First-principles data

KSrFe2I8 (P1) | r2SCAN+U+rVV10 | mean Bader basin volume (K) 23.1 Å³ | mean Bader basin volume (Sr) 21.1 Å³ | mean Bader basin volume (Fe) 15.3 Å³ | mean Bader basin volume (I) 50.1 Å³